Formula  Space group  Case  Theory  Result
Rb<sub>2</sub>MnBr<sub>4</sub>  I4/mmm, tetragonal  on the lattice of Rb2MnCl4  PBEsol  density of states within about 0.2 eV of the Fermi level 0.061 states/eV per atom; spin polarisation near the Fermi level -27.33 %; largest spin moment on one atom 4.284 μB
CrCu3  Pmmn  -  PBEsol  density of states within about 0.2 eV of the Fermi level 0.565 states/eV per atom; largest spin moment on one atom 2.903 μB
TiSiP  P4/nmm, tetragonal  +1.5% uniaxial strain along [110], other dimensions held  OFR2  density of states within about 0.2 eV of the Fermi level 0.362 states/eV per atom
zirconium monotelluride  P-6m2, hexagonal  -  AM05  density of states within about 0.2 eV of the Fermi level 0.171 states/eV per atom; mean Fermi velocity 2.765 10⁵ m/s
Mg<sub>5</sub>Zn  Amm2, orthorhombic  +1% biaxial strain in the (100) plane  r2SCAN  density of states within about 0.2 eV of the Fermi level 0.319 states/eV per atom; energy relative to the unstrained cell 1.349 meV/atom; mean in-plane stress, positive in tension 0.989 GPa
ordered Mg<sub>0.5</sub>Zn<sub>0.5</sub>Pd  Fm-3m, cubic  -  HSEsol  density of states within about 0.2 eV of the Fermi level 0.354 states/eV per atom; mean Fermi velocity 8.293 10⁵ m/s
Hf<sub>2</sub>VSi<sub>2</sub>Ge  Cmmm, orthorhombic  -  PBEsol  density of states within about 0.2 eV of the Fermi level 0.728 states/eV per atom
Ti<sub>2</sub>VSi<sub>3</sub>  Amm2, orthorhombic  +1% biaxial strain in the (010) plane, other dimensions held  LAK  density of states within about 0.2 eV of the Fermi level 0.511 states/eV per atom
Ca3LaSe4  Cmmm  -0.75% uniaxial strain along [010]  r2SCAN-L  density of states within about 0.2 eV of the Fermi level 0.296 states/eV per atom
Ca<sub>5</sub>Mg<sub>4</sub>Al  P4/mmm, tetragonal  -  LDA  density of states within about 0.2 eV of the Fermi level 0.774 states/eV per atom
Hf<sub>3</sub>Au<sub>5</sub>  P4/mmm, tetragonal  -  WC  density of states within about 0.2 eV of the Fermi level 0.535 states/eV per atom
TaNi<sub>6</sub>Cd  P4/mmm, tetragonal  -  BEEF-vdW  density of states within about 0.2 eV of the Fermi level 0.887 states/eV per atom